Calculated properties

NbSiC2 (space group Pmc21) by r²SCAN → density ρ 5.094 g/cm³, ⟨d_NN⟩ 1.923 angstrom, lattice constant a 3.286 angstrom, unit-cell edge length b 6.119 angstrom, unit cell dimension c 4.701 angstrom, mean distance d_avg of the 4 nearest atoms from the Nb site 2.144 angstrom
MnCu14Sn (space group P4/mmm), on the lattice of MnNi14Sn by r²SCAN → net magnetic moment μ 0.27 μB per atom
Pd5Au (space group P4/mmm) by PET-OMat-S (machine-learned potential) → c44 60.34 GPa, Hill-averaged Poisson ratio 0.393, longitudinal sound velocity v_l (polycrystalline) 3.997 km/s, transverse acoustic velocity v_T in polycrystalline form 1.679 km/s, Debye temperature derived from elastic moduli 225.6 K
CdHgZn2S4 (space group I-42m), -1% uniaxial strain along [001] by r²SCAN → cell volume per atom 22.4 A^3/atom
W2MoS6, sheet by HSE06 → calculated E_g^dir 2.124 eV
ordered CdSe₀.₅S₀.₅ (space group Pmc2₁) by HSE06 → calculated E_g^dir 1.814 eV, reciprocal of the direction-averaged inverse hole effective mass 0.403 mₑ, median optical excitation energy 6.466 eV
Na₄BaAs₂ (space group R3̄m), (101̄0) plane strained biaxially by +1% by PBEsol → cell volume per atom 27.0 A^3/atom
Fe₃Pd₃Pt₂ (space group Pmmm) by SevenNet-0 (machine-learned potential) → polycrystalline shear modulus in the Voigt-Reuss-Hill approximation 53.35 GPa, E_Hill 142.8 GPa, Hill-averaged Poisson ratio 0.338, longitudinal sound velocity v_l (polycrystalline) 4.120 km/s, transverse acoustic velocity v_T in polycrystalline form 2.038 km/s, Debye temperature derived from elastic moduli 281.4 K
LaCu₆As₂ (space group P4/mmm) by PBEsol → E_f -0.35 eV per atom
SrRh₂SiGe (space group Fmm2), I4mm configuration by PBEsol+DMFT → largest local d moment surviving at long times in the paramagnet 0.029 μB, largest instantaneous d-shell magnetic moment 1.153 μB, effective mass enhancement 1.042
ordered Mo₁.₅W₁.₅Si (space group R32) by HSEsol+SOC → calculated electronic band gap 0.00 eV
C₃H₅N₃O₈ (space group Cmc2₁) by HISS → calculated E_g^dir 6.561 eV
V₄ZnSnC₂ (space group P6̄m2) by PBEsol → electronic density of states near the Fermi level (within about 0.2 eV) 0.656 states/eV per atom
GdNiPb2 (space group P4/nmm) by PBEsol → density ρ 11.42 g/cm³, ⟨d_NN⟩ 2.877 angstrom, lattice constant a 4.474 angstrom, unit cell dimension c 9.160 angstrom, Pb-site bond distance averaged over the first neighbor shell 3.105 angstrom
C₁₂H₄Cl₄S₄ (space group P2₁/c), pressurized to 4 GPa by HSE06+D3(BJ) → effective mass of electrons 5.44 mₑ
MgYRh₂Ge₂ (space group P3̄m1) by HSE06 → bulk elastic modulus 115 GPa
Sc₂N₃ (space group P3̄m1) by PET-OMat-S (machine-learned potential) → frequency of the lowest Γ-point optical mode (negative values denote imaginary frequencies) 71.41 cm⁻¹
Mn₄CoPtNi₄ (space group P4/m), (001) plane strained biaxially by +3% by CHGNet 0.3.0 (machine-learned potential) (remark: not the ground state) → cell volume per atom 12.4 A^3/atom
TiCl₂ (titanium(II) chloride) (space group Fmm2), (010) plane strained biaxially by +1% by r2SCAN+D3(BJ) (remark: doubtful) → effective mass of electrons 1.25 mₑ
VMo₃S₇Se (space group P3m1) by r2SCAN+D3(BJ) → bulk elastic modulus 57 GPa
In3BAs2Sb2 (space group Pmm2) by PBEsol → E_f 0.17 eV per atom
Hf₂CoCu₃Al₂ (space group P3m1), uniaxial strain ε = -1.6% along [112̄0] by r2SCAN+rVV10 → electronic density of states near the Fermi level (within about 0.2 eV) 0.476 states/eV per atom, strain energy per atom 2.568 meV/atom, σ_uniaxial (tensile > 0) -3.503 GPa
HfCdGa2 (space group P4/mmm) by MS-PBEl → cell volume per atom 17.9 A^3/atom
hexagonal tungsten monocarbide by PBEsol → electronic density of states near the Fermi level (within about 0.2 eV) 0.147 states/eV per atom
ordered GaP₀.₄As₀.₄Sb₀.₂ (space group R3m) by PET-OMAD-S (machine-learned potential) → frequency of the lowest Γ-point optical mode (negative values denote imaginary frequencies) 37.57 cm⁻¹
Ca₄Ga₆O₁₂S (space group I4̄3m) by PBEsol → optical absorption threshold at 10 per micron 4.384 eV, optical reflectivity at a wavelength of 589 nm 9.211 %, RI at 589 nm 1.871, k at 589 nm 0.000, RI at 193 nm 1.741, k at 193 nm 0.762
Sb₃GaN₄ (space group P3m1), in the unit cell of In₃GaN₄ by r2SCAN+rVV10 → electronic density of states near the Fermi level (within about 0.2 eV) 0.409 states/eV per atom
Sc3InGa2N6 (space group Amm2) by r2SCAN-L (remark: doubtful) → reciprocal of the direction-averaged inverse hole effective mass 0.652 mₑ
Pb₂H₃Cl (space group P3̄m1) by PBEsol (remark: without LO-TO splitting) → highest optical phonon frequency at Γ 856 cm⁻¹
MgPbZn2Se4 (space group I-42m), on the lattice of MgCdZn2Se4 by PBEsol → ⟨d_NN⟩ 2.473 angstrom, mean distance d_avg of the 4 nearest atoms from the Pb site 2.831 angstrom
PtAu (space group Cmmm) by HSE06 (remark: doubtful: it includes the strain energy of another functional's geometry) → E_f 0.03 eV per atom
NaBaHgBi (space group F4̄3m), under biaxial strain of +1.5% in the (111) plane, other dimensions fixed by PBEsol (remark: doubtful) → effective mass of electrons 0.16 mₑ